We ran N12-SX on cubic NbIrSn (F-43m) and found that its calculated electronic band gap is 1.4 eV.
We ran DFT-HSE06 on orthorhombic ordered In0.5Al0.5N (Pmn21) (-1.6% axial strain in the [010] direction) and found that its calculated electronic band gap is 2.3 eV. In the lab, In0.5Al0.5N (alloy, wurtzite, P63mc) shows an optical gap of 2.56 eV (film, sputtered on sapphire, degenerate n-type 10^20-10^21 cm-3, Burstein-Moss shifted).
When tetragonal YRh2GeAs (I4mm) is calculated with DFT-HSE06, the calculated electronic band gap is 0.0 eV.
When tetragonal Ba2ZrGeO6 (P4/mmm) is calculated with DFT-r2SCAN, the calculated electronic band gap is 2.3 eV.